First-principles data

Formula  Symmetry  Method  Result  experimental value
Hf2Hg  I4/mmm  DFT (r2SCAN)  D_calc 14.35 g/cm³; E_hull (compound itself excluded from the hull) -37 meV per atom; cohesive energy (E_coh) 4.56 eV per atom; density of states at the Fermi energy 0.70 per eV per atom  -
SrCaPb4Sn2  P4/mmm  DFT (r2SCAN)  D_calc 8.38 g/cm³; E_hull (compound itself excluded from the hull) 35 meV per atom; cohesive energy (E_coh) 3.11 eV per atom; density of states at the Fermi energy 0.25 per eV per atom  -
CaInTe2  I41/amd  r2SCAN+rVV10  D_calc 5.44 g/cm³; E_hull (compound itself excluded from the hull) 79 meV per atom; cohesive energy (E_coh) 3.57 eV per atom; density of states at the Fermi energy 0.23 per eV per atom  -
Ga4GeSiS4  R3m  DFT (r2SCAN)  D_calc 3.75 g/cm³; E_hull (compound itself excluded from the hull) 29 meV per atom; cohesive energy (E_coh) 3.77 eV per atom  -
CoSbTe  P213  DFT (r2SCAN)  D_calc 8.39 g/cm³; E_hull (compound itself excluded from the hull) 43 meV per atom; cohesive energy (E_coh) 3.32 eV per atom  CoSbTe (marcasite type, Pnnm): density = 8.11 g/cm³ (298 K, X-ray density)
RbB2F7  C2  DFT (r2SCAN)  D_calc 2.50 g/cm³; E_hull (compound itself excluded from the hull) 13 meV per atom; cohesive energy (E_coh) 5.07 eV per atom  -
RbSbBr4  Pnna  r2SCAN+rVV10  D_calc 4.03 g/cm³; cohesive energy (E_coh) 2.71 eV per atom  -
KRu2P2  I4/mmm  r2SCAN+rVV10  D_calc 5.12 g/cm³; E_hull (compound itself excluded from the hull) -67 meV per atom; cohesive energy (E_coh) 4.99 eV per atom; density of states at the Fermi energy 0.43 per eV per atom  -